First-principles data

RS-DDH predicts that an As(V) center in tetragonal scheelite bismuth vanadate (substitution level 1/4) has a computed widest DOS gap near the Fermi level EF of 3.392 eV and a computed ε(lowest unoccupied) − ε(highest occupied) of 3.392 eV. DFT-HSE06 predicts that a neutral v(Te) center (site 6 of 6) in triclinic Mg2CdZn3Te6 (magnesium cadmium zinc telluride) (space group P1) (periodic cell with 24 atoms) has a computed widest DOS gap near the Fermi level EF of 2.173 eV and a computed ε(lowest unoccupied) − ε(highest occupied) of 2.173 eV.